According to r2SCAN+rVV10, a-SiAlYON (21.1 at.% Si, 11.8 at.% Al, 7.7 at.% Y, 35.7 at.% O and 23.8 at.% N) (remark: a learned potential made the glass) has a gravimetric density of 3.350 g/cm3, a Young's modulus of 134 GPa, an average cation coordination of 4.48, an average nearest-neighbor bond length of 1.904 Å and a formation energy relative to the pure elements of -2.40 eV per atom.
At the DFT-r2SCAN level, amorphous La51Nb49 oxide (remark: a learned potential made the glass) shows a static dielectric constant ε_0 of 24.1.
At the r2SCAN+rVV10 level, amorphous zirconium lead oxide (Pb/(Zr+Pb) = 0.47) (remark: a learned potential made the glass) shows a gravimetric density of 6.666 g/cm3, a Young's modulus of 56.7 GPa, an average cation coordination of 5.30, an average nearest-neighbor bond length of 2.224 Å and a formation energy relative to the pure elements of -2.71 eV per atom.
At the DFT-r2SCAN level, amorphous Al74Sc26 oxide (remark: a learned potential made the glass) shows an energy of formation (E_form) of -3.271 eV per atom.
At the DFT-r2SCAN level, amorphous silicon boron phosphorus oxide (B/(Si+B+P) = 0.31, P/(Si+B+P) = 0.1) (remark: a learned potential made the glass) shows a static dielectric constant ε_0 of 3.73.
According to r2SCAN+rVV10, a-SiBON (37.4 at.% Si, 2.4 at.% B, 24.1 at.% O and 36.1 at.% N) (remark: a learned potential made the glass) has a gravimetric density of 2.788 g/cm3, a Young's modulus of 174 GPa, an average cation coordination of 3.94, an average nearest-neighbor bond length of 1.695 Å and a formation energy relative to the pure elements of -1.70 eV per atom.
According to DFT-r2SCAN, a-Te-As-Ge-Se (21 at.% As, 15 at.% Ge and 15 at.% Se, balance Te) (remark: a learned potential made the glass) has a static dielectric constant ε_0 of 19.9.
At the r2SCAN+rVV10 level, amorphous zirconium lanthanum oxide (La/(Zr+La) = 0.25) (remark: a learned potential made the glass) shows a gravimetric density of 5.635 g/cm3, a Young's modulus of 114 GPa, an average cation coordination of 6.53, an average nearest-neighbor bond length of 2.230 Å and a formation energy relative to the pure elements of -3.69 eV per atom.